r2SCAN gives tetragonal Ga2BiS4 (P4/nnc) a distance to the next valence band of 0.00 eV.
r2SCAN gives monoclinic Ga2Cu2TeS3 (C2) a distance to the next valence band of 0.04 eV.
r2SCAN predicts that tetragonal VTaCu6S8 (P-4m2) has a distance to the next valence band of 0.00 eV.
r²SCAN+rVV10 predicts that cubic Rb3TeF (Pm-3m) has a distance to the next valence band of 0.00 eV.
r²SCAN+rVV10 predicts that C7H4BrNO3 (P21/c) has a distance to the next valence band of 0.00 eV.
r2SCAN predicts that ilmenite-type SnZnO3 (R-3) has a distance to the next valence band of 0.00 eV.
r2SCAN gives BaSbO(BO3) (Pnma) a distance to the next valence band of 0.00 eV.
r2SCAN gives trigonal HfInNaF6 (P-31c) a distance to the next valence band of 0.05 eV.
r²SCAN+rVV10 predicts that monoclinic AlGaMgTe2Se2 (C2) has a distance to the next valence band of 0.22 eV.
r²SCAN+rVV10 predicts that rhombohedral Y3TmLi4Te8 (R-3m) has a distance to the next valence band of 0.00 eV.
r2SCAN gives TiSnGeO6 (P-31c) a distance to the next valence band of 0.02 eV.
r²SCAN+rVV10 predicts that C12H20N12Na2NiO18 (P-1) has a distance to the next valence band of 0.20 eV.